compound  system  functional  remark  result
unsupported (101) nanosheet comprising 5 cationic layers of t-HfO2 (P42/nmc)  planes indexed in a 3.6 Å × 3.6 Å × 5.2 Å cell, no surface passivation, after in-plane cell relaxation, using pre-relaxation areas  r2SCAN+rVV10  not checked against measurements; the film left that phase as it relaxed, and what it became depends on the search  ⟨d_M–O⟩ for surface μ_3-O 2.12 Å; average q_Bader of surface O bound to 3 cations -1.32 e; ⟨d_M–O⟩ for surface μ_4-O 2.16 Å; average q_Bader of surface O bound to 4 cations -1.34 e
Pca2_1 Hf0.5Zr0.5O2 (101) slab in vacuum (8 cation layers)  c as the polar axis, Hf layers alternating with Zr layers, each surface carrying 2 adsorbed H2O per 37 Å²  r2SCAN+rVV10  not checked against measurements; it may have no barrier to the lower form; only metastable  mean bond distance from O to its 3 nearest-neighbor cations at the surface the polarization points away from 2.09 Å; Bader charge averaged over O atoms bound to 3 cations on the face with negative polarization charge -1.31 e; d_avg(OH–cation) for 1-coordinate OH at the negative polar surface 2.00 Å; avg. Bader partial charge of OH (bound to 1 cation, negative polar surface) -0.65 e; mean bond distance to the cations for 2-coordinate OH on the negatively polarised face 2.18 Å; mean q_Bader of OH bound to 2 cations (P− surface) -0.69 e
unsupported (101) nanosheet comprising 8 cationic layers of t-ZrO2 (P42/nmc)  indexed with a = 3.6 Å, b = 3.6 Å, c = 5.2 Å, no adsorbates  r2SCAN+rVV10  not checked against measurements  ⟨d_M–O⟩ for surface μ_3-O 2.24 Å; average q_Bader of surface O bound to 3 cations -1.34 e; ⟨d_M–O⟩ for surface μ_4-O 2.21 Å; average q_Bader of surface O bound to 4 cations -1.34 e